Simulation summary

HSE06 on r2SCAN geometries gives Mo replacing Si at the C-core Frank partial of vacancy type in silicon carbide (SiC) (space group P6₃mc) (polytype 4H, Burgers vector b = 1/4[0001], line sense ⟨11-20⟩, fault lying in (0001), best core structure located, defects 12.3 Å apart along the core) (remark: the same calculation in r2SCAN missed its lab check in Si) a binding energy to the dislocation in charge state 0 (positive = attractive) of 2.32 eV and a binding energy to the dislocation in charge state +1 (positive = attractive) of 2.14 eV.
DFT-r2SCAN gives 90° Shockley partial dislocation with an La interstitial in silicon (Si) (space group Fd-3m) (Burgers vector 1/6⟨112⟩, line along ⟨110⟩, glide plane (111), core structure: glide set, with the single-period reconstruction, one defect per 15.4 Å of line) (remark: this method missed its lab check; the clean core has a lower form, which was corrected for) a binding energy to the dislocation in charge state +1 (positive = attractive) of 2.80 eV.
DFT-r2SCAN predicts that Ga_As antisite at the Ga core of the Lomer edge dislocation in gallium(III) arsenide (GaAs) (space group F-43m) (Burgers vector 1/2⟨110⟩, line along ⟨110⟩, glide plane (001), core structure: 5/7 ring, one defect per 16.0 Å of line) (remark: this method missed its lab check in Si; may be much too strong, as the cell's other dislocations add to the shear; the crystal between the cell's cores is strongly sheared) has a binding energy to the dislocation in charge state +1 (positive = attractive) of 1.08 eV, a binding energy to the dislocation in charge state 0 (positive = attractive) of 0.95 eV and a binding energy to the dislocation in charge state -1 (positive = attractive) of 0.77 eV.
HSE06 on r2SCAN geometries gives F_N at a perfect a-type screw dislocation in the basal plane in gallium(III) nitride (GaN) (space group P6₃mc) (Burgers vector 1/3⟨11-20⟩, line along ⟨11-20⟩, core structure: shuffle set, in the middle of a six-membered ring, one defect per 12.7 Å of line) (remark: the same calculation in r2SCAN missed its lab check in Si) a binding energy to the dislocation in charge state +2 (positive = attractive) of 1.43 eV and a binding energy to the dislocation in charge state 0 (positive = attractive) of 2.66 eV.